First-principles data

Task: estimate the r2SCAN result for ThSnPo (I4/mmm).
Answer: intraband plasma energy at the r2SCAN level 2.80 eV, ρ(300 K) for 8 nm × 8 nm wire from r2SCAN 69.9 μΩ-cm, r2SCAN electron-phonon resistivity at 77 K in the Ziman approximation 5.75 μΩ-cm, phonon-limited temperature coefficient of resistivity α (r2SCAN, 300 K) 0.35 % per K, τ_Drude (300 K, r2SCAN) 21.8 fs and resistivity anisotropy ρ_max/ρ_min 5.35